compound, case, theory, remark, out-of-plane polar cation-anion offset in cation plane 1 [Å], out-of-plane polar cation-anion offset in cation plane 2 [Å], out-of-plane polar cation-anion offset in cation plane 3 [Å], out-of-plane polar cation-anion offset in cation plane 4 [Å], out-of-plane polar cation-anion offset in cation plane 5 [Å], out-of-plane polar cation-anion offset in cation plane 6 [Å]
"short-circuited WN/wz-Al0.86B0.14N/WN heterostructure (W-terminated electrodes, all layers (0001)-oriented)", "8 cation planes thick, ordered alloy with zigzag chains of the rarer cation, NiAs-type WN strained to fit the film, single domain, planes counted from the interface that the polarization points away from", r2SCAN+rVV10, not checked against measurements; the electrode is strained by up to 5.5%; an interface reacted, 0.61, 0.56, 0.56, 0.56, 0.56, 0.57
short-circuited SrNbO3(001)/wurtzite GaN(0001)/SrNbO3(001) capacitor with SrO-terminated electrodes, "8 cation planes thick, cubic perovskite SrNbO3 strained to fit the film, abrupt single-domain model, planes counted from the interface that the polarization points away from", r2SCAN+rVV10, not checked against measurements; an electrode reconstructed, 0.67, 0.59, 0.59, 0.60, 0.59, 0.59
a shorted capacitor of wurtzite Al0.86B0.14N (0001) between Ti-ended TiN(111) electrodes, "8 cation planes thick, ordered alloy with zigzag chains of the rarer cation, rock-salt TiN strained to fit the film, single domain, planes counted from the interface that the polarization points away from", r2SCAN+rVV10, not checked against measurements; an interface reacted, 0.65, 0.56, 0.57, 0.57, 0.56, 0.57
wurtzite Al0.67Sc0.33N(0001) film sandwiched between two Mo(110) electrodes under short-circuit boundary conditions, "8 cation planes thick, ordered alloy with zigzag chains of the rarer cation, at -2% biaxial strain, bcc Mo strained to fit the film, abrupt single-domain model, planes counted from the interface that the polarization points away from", r2SCAN+rVV10, not checked against measurements; the electrode is strained by up to 6.3%, 0.60, 0.58, 0.58, 0.58, 0.58, 0.58